When K6AgPt2HS4O12Cl4 (P1) is calculated with r²SCAN, the cell volume per atom is 18.6 Å3/atom.